Computed values

| Crystal | Space group | Method | Calculated band gap [eV] |
|---|---|---|---|
| Bi4PO4Cl | C2/m | AM05 | 0.30 |